Computed values

| crystal | space group | system | method | remark | work function Φ [eV] |
|---|---|---|---|---|---|
| LaFe2C2 (010) | Fddd | t_film = 6.4 Å | optB88-vdW | - | 3.06 |
| Sc4AgZn5 (110) | P4/mmm | t_film = 4.6 Å | HSE | - | 3.81 |
| Ba3Au3Ag2 (010) | Cmcm | t_film = 11.6 Å | HSE03 | - | 2.17 |
| TaV2N | C2/m | (001) surface, 8.4 Å film | DFT-LDA | doubtful | 3.84 |
| Hf2Nb3C2N3 (100) | C2/m | t_film = 4.6 Å | optB88-vdW | - | 4.89 |
| Pd4Si | - | (101)-cut slab, around 9 angstroms thick, outermost palladium swapped out for platinum | HSEsol | - | 5.18 |
| Ni2CuAl2 (11-20) | P3m1 | t_film = 7.9 Å | r²SCAN | - | 4.67 |
| PdIn (100) | C2/m | t_film = 6.6 Å | GGA-PBEsol | - | 4.29 |
| MgZrNi2 | Fm-3m | (110) surface, 4.4 Å film | HSE | - | 3.61 |
| Ti2W (010) | P2_1/m | t_film = 8.9 Å | r²SCAN | - | 4.37 |
| SrHfPt (100) | P4/nmm | t_film = 11.7 Å | GGA-PBEsol | - | 3.18 |
| LaRh4Sn6 (001) | I-42m | t_film = 14.4 Å | BLYP | - | 4.04 |